Simulation summary

## Ir2Rh3 (P21/m), (010) surface, 5.7 Å film
HISS+SOC results
remark: doubtful
electronic density of states near the Fermi level (within about 0.2 eV): 0.863 states/eV per atom

## SnGe3C6 (R3m)
HSE06 results
electronic density of states near the Fermi level (within about 0.4 eV): 0.132 states/eV per atom

## ScPt5Zn4 (P4/mmm), (101) surface, film thickness 11.4 Å
HSE06 results
remark: doubtful: it includes the strain energy of another functional's geometry
surface energy per unit area: 1.7 J/m²

## Ta2Nb5Pd (I4/mmm), neutral Nb antisite on the Pd site (NbPd), cell size N_atoms = 32
r²SCAN results
mean radial displacement of the defect's first coordination shell (positive outward): -0.013 Å
largest displacement magnitude among host-lattice atoms: 0.013 Å